{"compound": "Y₂PdAuAl₄ intermetallic", "space_group": "Amm2", "method": "r²SCAN", "unit cell dimension a [Å]": 6.829, "b [Å]": 4.362, "c [Å]": 10.26, "D_calc [g/cm³]": 6.399, "average nearest-neighbor distance [Å]": 2.685, "shortest interatomic distance d_min [Å]": 2.586}
{"compound": "Ga8TeSe4S3", "space_group": "P3m1", "system": "Sn substituting for Ga (site 1 of 8), 1 in 24", "method": "r2SCAN+D3(BJ)", "unit cell dimension a [Å]": 3.760, "c [Å]": 31.91, "mean dopant–neighbour distance over the 4 closest atoms [Å]": 2.648, "ΔV/V (per-atom volumes) [%]": 1.395}